Simulation summary

- hydroxylated (111) surface of MgO with a bridging OH coverage of 13.1 nm⁻², Cl atom (in ClMoO2; bonded to Mo; accepting an H bond from O) of the adsorbed product of the step O-H* + MoO2Cl2 → O-MoO2Cl* + HCl, at a coverage of 1.09/nm²: PBEsol ΔSCF on r2SCAN+rVV10 geometries (remark: not checked against measurements; the product may have lower forms) core-level Cl 2p3/2 binding-energy shift (relative to Cl bonded to Mo in gaseous MoO2Cl2) -5.11 eV
- the reaction CH3CH2CH* → CH3CH2C* + H* on N/Ti-terminated TiN(100): harmonic transition-state theory on optB88-vdW//rev-vdW-DF2 (remark: the same calculation in rev-vdW-DF2 missed its lab check on barriers) log10 of the forward rate constant in s⁻¹ (200 °C) 4.2, log10 of the forward rate constant in s⁻¹ (300 °C) 5.7, log10 of the forward rate constant in s⁻¹ (400 °C) 6.8, log10 of the backward rate constant in s⁻¹ (300 °C, per site at unit coverages) 10.7